Computed values

Task: estimate the r²SCAN result for tetragonal ordered MoGe<sub>0.5</sub>Si<sub>1.5</sub> (P4/nmm).
Answer: average DOS within approximately ±0.4 eV of the Fermi level 0.110 states/eV per atom

Task: estimate the PBEsol result for cubic CsO<sub>4</sub>Br (F-43m).
Answer: static dielectric constant κ 6.0

Q: What does mTASK give for Pb3ZnSTe3 (R3m)?
A: The CBM effective mass is 0.16 m_0.

Q: What does PET-OMat-S (machine-learned potential) give for hexagonal ordered Hf<sub>0.5</sub>Ti<sub>0.5</sub>Ni<sub>3</sub> (P-6m2)?
A: The isotropic shear modulus μ (Hill approximation) is 81.23 GPa, the E<sub>Hill</sub> is 213.2 GPa, the C<sub>11</sub> is 306.8 GPa, the C<sub>12</sub> is 136.9 GPa, the C<sub>13</sub> is 121.9 GPa and the C<sub>33</sub> is 332.5 GPa.

Q: What does HSE06 give for Al3B2As5 (Imm2) (-1.5% biaxial strain in the (100) plane)?
A: The volume per atom is 18.4 Å³/atom.

Q: What does PET-OMat-S+D3(BJ) (machine-learned potential) give for Y2H2SeS3 (Pm) (+1.5% uniaxial strain along [010], other dimensions held) (remark: without LO-TO splitting)?
A: The top zone-centre optical mode is 2582 cm-1.

Task: estimate the PBEsol result for monoclinic La<sub>6</sub>As<sub>2</sub>SbBiP<sub>2</sub> (C2/m).
Answer: bulk modulus 66 GPa

Q: What does PET-OMat-S (machine-learned potential) give for rhombohedral Mo<sub>2</sub>Si<sub>3</sub>C<sub>5</sub> (R3m) ((0001) in-plane biaxial strain of -1%)?
A: The lowest zone-centre optic mode frequency (negative when imaginary) is 63.79 cm-1.